DFT results

[DFT (r2SCAN)] CoNi2Cu3Al6 in Cmmm, neutral Ni(Cu) (next to 8 Al, 3 Cu and 3 Ni), 24-atom supercell: electronic density of states near the Fermi level (within about 0.4 eV) = 0.300 states/eV per atom, spin polarization near the Fermi level = -9.30 %, total magnetization of the cell = 1.936 Bohr magnetons, maximum local spin moment = 1.032 Bohr magnetons
[BEEF-vdW] CsMnO6At in P312, neutral O(i), 27-atom supercell (remark: doubtful): total magnetization of the cell = 6.999 Bohr magnetons, maximum local spin moment = 2.571 Bohr magnetons